When NaMoTl$_{2}$F$_{6}$ [Fm$\bar{3}$m] (+2% biaxial strain in the (111) plane) is calculated with DFT-HSE06, the calculated band gap E$_{g}$ is 2.70 eV.

In experiments on BiTaO4 (phase not stated), the band gap is 2.6 eV. When bismuth orthotantalate (BiTaO$_{4}$) [I4$_{1}$/a] is calculated with DFT-PBEsol, the calculated band gap E$_{g}$ is 3.30 eV.